DFT results

At the vdW-DF-C09 level, the indium magnesium titanium chloride InMgTiCl₆ (P312) (on the lattice of InCdTiCl6) shows a magnetization M of 0.11 μB/atom.
At the DFT (LDA) level, the copper cobalt selenide CuCoSe₂ (P-4m2) (remark: not the ground state) shows a magnetization M of 0.53 μB/atom.
According to DFT-PBEsol, intermetallic ZrCo₅Al₂ (R-3m) (on the lattice of VCo5Al2) (remark: doubtful) has a magnetization M of 0.52 μB/atom.
According to DFT-PBEsol, the potassium samarium telluride KSmTe₂ (R-3m) has a magnetization M of 1.25 μB/atom.